At the r2SCAN+U+rVV10 level, V6O5F19 in P1 shows an electron mass within layers of 17 m_e, an electron density of states mass of 19 m_e, an effective density of conduction states at 300 K of 2e+21 per cm³, a distance to the next conduction band of its spin of 0.00 eV, a hole mass of 47 m_e and a hole mass within layers of 31 m_e.
At the r2SCAN+rVV10 level, C8H6Cu2I2N2 in P21/c shows an electron mass within layers of 13 m_e, an electron density of states mass of 7.1 m_e, an effective density of conduction states at 300 K of 4.7e+20 per cm³, a distance to the next conduction band of 0.00 eV, a hole mass of 5.6 m_e and a hole mass within layers of 3.8 m_e.
At the r2SCAN+rVV10 level, ZrGe2F8 in C2/m shows an electron mass within layers of 3.0 m_e, an electron density of states mass of 7.2 m_e, an effective density of conduction states at 300 K of 4.9e+20 per cm³, a distance to the next conduction band of 0.08 eV, a hole mass of 2.4 m_e and a hole mass within layers of 2.5 m_e.
At the r2SCAN+rVV10 level, Bi3Te2Cl10 in P-1 shows an electron mass within layers of 20 m_e, an electron density of states mass of 8.3 m_e, an effective density of conduction states at 300 K of 6e+20 per cm³, a distance to the next conduction band of 0.90 eV, a hole mass of 7.4 m_e and a hole mass within layers of 5.9 m_e.